First-principles data

PBE+D3 run on Sn₂CGe (P3m1) (remark: doubtful) finished: density of states N(E) averaged over approximately E_F ± 0.2 eV = 0.209 states/eV per atom